Computed values

rhombohedral ordered Mg0.4Cd0.6S (No. 160), 1 GPa
functional: hybrid DFT (HSE06)
calculated band-gap energy: 2.76 eV

MoAs2 (P-6m2)
functional: TM
calculated band-gap energy: 0.00 eV
experiment: MoAs2 (C2/m): band gap 0 eV (a metal, no gap)